[r2SCAN] Mg2Ir2Ge (Immm), (101) surface, ending in half a plane of Ge over Mg: γ_surf = 1.45 J/m2
[r2SCAN] antiperovskite Ca3BiN (Pm-3m), (110) surface, outermost layer a half layer of Ca, subsurface CaBiN, from the bulk band edges: E_vac − E_CBM = 1.10 eV
[r2SCAN with HSE06 band edges] lithium rubidium molybdate (RbLiMoO4) (Cc), Ni_Li defect: charge-state transition level (+/2+) referenced to the VBM = 0.92 eV, charge-state transition level (+/2+) under the CBM = 5.22 eV, charge-state transition level (0/+) referenced to the VBM = 3.70 eV, charge-state transition level (0/+) under the CBM = 2.44 eV, charge-state transition level (-/0) referenced to the VBM = 5.27 eV, charge-state transition level (-/0) under the CBM = 0.87 eV
[r2SCAN with HSE06 band edges] monoclinic BIT, Sn_Bi defect, Wyckoff site 2a, (x, y, z) = (0.45, 0.25, 0.74), atomic chemical potentials minimizing the defect formation energy: formation energy with the Fermi level at midgap = 0.82 eV